Calculated properties

- CaGe₅Pt₂SiSr (Amm2, No. 38): DFT (PBEsol) formation enthalpy -0.65 eV per atom
- chalcopyrite cadmium germanium arsenide, Na-for-Ge substitution, site fraction 1/8: MACE-MPA-0 (machine-learned potential) substitution energy 1.15 eV
- Ba2Mg2Ga (P-1): r2SCAN meta-GGA DOS within ~0.4 eV of E_F 0.626 states/eV per atom
- NbSi₆Ti₅ (Immm, No. 71), Ge-for-Si substitution (site 1 of 3), site fraction 1/12: r2SCAN+SOC DOS within ~0.4 eV of E_F 0.549 states/eV per atom
- Na2ScSbS4 (P2/m): DFT (PBEsol) total (electronic + ionic) dielectric constant 25.8
- CuOY₃ (Cmcm, No. 63): MACE-MPA-0 (machine-learned potential) formation enthalpy -1.29 eV per atom
- Zr2CoSi (Pmc21): SevenNet-l3i5 (machine-learned potential) B_0 147 GPa
- AlBP₂ (Pmn2₁, No. 31), (100) surface, 5.2 Å thick layer: DFT (PBEsol) ionization potential 5.56 eV
- AgPd₃ (P6₃/mmc, No. 194): vdW-DF-cx DOS within ~0.2 eV of E_F 1.195 states/eV per atom
- Ag₃Ga₂LaO₆ (C2/m, No. 12): DFT (PBEsol) Voigt–Reuss–Hill shear modulus 37.95 GPa, aggregate Young's modulus Y (VRH) 103.3 GPa, highest Γ-point phonon frequency of the simulation cell 640.9 cm^-1, Voigt-Reuss-Hill Poisson ratio ν_VRH 0.361, polycrystalline longitudinal sound velocity 4.992 km s⁻¹, polycrystalline shear wave velocity 2.328 km s⁻¹
- S₄Se₂Sn₃ (R3, No. 146), ultrathin sheet, 1L nanosheet: HSE06+D3 (remark: doubtful) ionization potential 6.91 eV
- GeNi₆Se₈Sn (Imm2, No. 44): r2SCAN meta-GGA DOS within ~0.4 eV of E_F 0.821 states/eV per atom, ΔE_mix vs. Amm2 Ni₃GeSe₄ and Amm2 Ni₃SnSe₄ 1.548 meV per atom